Calculated properties

| compound | symmetry | theory | remark | result | experimental value |
|---|---|---|---|---|---|
| cubic perovskite PbBaO3 | - | GGA-PBE | - | magnetic moment 0.00 μB per atom | - |
| orthorhombic CuNaS | Cmme | HSE | - | formation energy -0.73 eV per atom | - |
| rhombohedral Mg3O8 | R-3m | r²SCAN | the magnetic order is undecided | largest atomic moment 0.25 μB; magnetisation 0.00 T; lead of parallel spins over the best other order 0.0 meV per magnetic atom | - |
| VNiAs | Pnma | GGA-PBE | - | formation energy -0.41 eV per atom | - |
| tetragonal In5CoLu | P4/mmm | r²SCAN | - | magnetic moment 0.00 μB per atom | - |
| rhombohedral Si2P3H5 | R3 | HSE | - | calculated band gap 4.26 eV | - |
| CsCoFeO4 | I-4 | r²SCAN+U | - | formation energy -1.41 eV per atom | - |
| orthorhombic PbCsBr3 | Cmcm | r²SCAN+rVV10 | - | density 5.17 g/cm³; energy above competing phases 10 meV/atom; cohesive energy 3.15 eV/atom | PbCsBr3 (orthorhombic, Pnma): density 4.86 g/cm³ |
| orthorhombic Na2SiS3 | Cmc2_1 | r²SCAN | - | formation energy -1.16 eV per atom | - |
| trigonal HfBaRb2Si2O8 | P-3m1 | r²SCAN | - | density 5.38 g/cm³; energy above competing phases 57 meV/atom; cohesive energy 6.02 eV/atom | - |
| orthorhombic TaLi5S4Cl2 | Amm2 | HSE | - | magnetic moment 0.00 μB per atom | - |
| hexagonal ordered CsNiI1.5Br1.5 | P6_3/mmc | r²SCAN+rVV10 | - | volume 33.0 Å³ per atom | - |